Calculated properties

We ran DFT (r2SCAN) on the (001) NiCo surface (Pmma) and found that its workfunction is 4.82 eV.
We ran r2SCAN+rVV10 on cubic Ba3SnO(110)/orthorhombic Nb3B4(011), coincidence cell 3 and found that its work of separation W_sep is 1.63 J m⁻², its d_min (film–substrate) is 2.92 Å and its work function difference (Ba3SnO minus Nb3B4) is -3.59 eV.